Al5As3Se3 (Pmm2) by r2SCAN → net spin moment 0.00 μB per atom
Cu$_7$NaP$_8$N$_{16}$ (I-4) by B3LYP → net spin moment 0.00 μB per atom
strontium magnesium tungstate (C2/m) by r2SCAN → net spin moment 0.00 μB per atom
SnHfF$_6$ (Fm-3m) by r2SCAN0 → net spin moment 0.00 μB per atom
BiNbO4 (Pnna) by HSE06 → net spin moment 0.00 μB per atom
SnZn$_3$Cd$_{12}$Se$_{16}$ (I-43m) by HSEsol → net spin moment 0.00 μB per atom
CaNi3Ga2 (P6/mmm) by r2SCAN+rVV10 → net spin moment 0.00 μB per atom
Sc$_{15}$LuSr$_{16}$O$_{40}$ (Cm) by r2SCAN → net spin moment 0.00 μB per atom
Rb3Br2Cl (I4/mmm) by r2SCAN+rVV10 → net spin moment 0.00 μB per atom
ordered Cs$_{0.25}$Na$_{0.75}$Li$_3$SiO$_4$ (I4/m) by r2SCAN → net spin moment 0.00 μB per atom
Zr$_5$Sb$_3$Se (P6$_3$/mcm) by PBEsol → net spin moment 0.00 μB per atom
Mg8Hg16Cd7SnS32 (I-42m) by HSEsol → net spin moment 0.00 μB per atom
Ag2Ga2SeS3 (C2) by r2SCAN+rVV10 → net spin moment 0.00 μB per atom
raspite (lead tungstate) by HSE06 → net spin moment 0.00 μB per atom
Ti$_7$MgLa$_{10}$O$_{30}$ (P3) by r2SCAN → net spin moment 0.00 μB per atom
AuPd$_6$V (Fm-3m) by r2SCAN → net spin moment 0.22 μB per atom
Sr16Co7ScNb8O48 (Fm-3m) by r2SCAN+U → net spin moment 0.00 μB per atom
Ba2Cu2ZrSe5 (C2/m) by r2SCAN → net spin moment 0.00 μB per atom
Co$_7$Hf$_4$Ge$_6$ (Im-3m) by r2SCAN → net spin moment 0.06 μB per atom
La$_2$OC$_2$N$_4$ (C2/c) by r2SCAN → net spin moment 0.00 μB per atom
Ir$_2$Tm (Fd-3m) by r2SCAN (remark: 4f moments left out) → net spin moment 0.00 μB per atom [experimental value: saturation moment per atom 0.973 μB (cubic Laves)]
gallium(II) sulfide (R-3m) by HSE06+D3 → net spin moment 0.00 μB per atom
Sr2Zn2Al (Immm) by r2SCAN → net spin moment 0.00 μB per atom
CoZr$_{16}$Si$_7$ (I422) by r2SCAN → net spin moment 0.00 μB per atom